Computed values

formula & case & functional & remark & barrier height from the separately adsorbed reactants [eV] \\
\hline
reaction Rh(MeCp)(chd)* + O* → Rh(cyclo[C(CH2)CHCHCHCH])(chd)* + OH* on Rh(111) precovered with 7.6 O per nm² & 1.57 nm² cell, chd: 1,3-cyclohexadiene & rev-vdW-DF2 & this method missed its lab check on clean surfaces' barriers; includes a transfer of charge that depends on the cell, and is probably overstated; the layer has a lower arrangement that the search missed; the layer rearranges into a higher form than its reference, and a lower one may exist; the search may have missed a lower arrangement of the layer & 1.09 \\
elementary step MoF$_6$* + Zn* ⟶ MoF$_5$* + ZnF* on Zn-precovered Mo(110) at 14.3 Zn per nm² & 1.12 nm² surface supercell & r²SCAN+rVV10//rev-vdW-DF2 & the same calculation in rev-vdW-DF2 missed its lab check on clean surfaces' barriers; the barrier may be too low, as DFT didn't follow the whole path; DFT didn't follow the whole path & 0.03 \\
reaction Ru(C2H5)Cp(CO)2* + O* → Ru(CH3CH)Cp(CO)2* + OH* on Ru(0001) precovered with 7.5 O per nm² & 1.59 nm² surface supercell & rev-vdW-DF2 & this method missed its lab check on clean surfaces' barriers; an adsorbed state may be short-lived & 1.52 \\
reaction TiCp2* + H* → Ti(Cp)* + CpH* on Si/Ti-terminated C54-TiSi2(131) (axes a < b < c) & - & r²SCAN+rVV10//rev-vdW-DF2 & the same calculation in rev-vdW-DF2 missed its lab check; an adsorbate's ring lies on the surface, and has nearly left its metal; only an estimate, as no saddle converged & 2.05 \\
the reaction ZrCl4* + AlI2* → AlClI2* + ZrCl3* on Al-terminated D023-ZrAl3(110) & - & rev-vdW-DF2 & this method missed its lab check; close to its periodic image, so may depend on the cell's size & 1.13 \\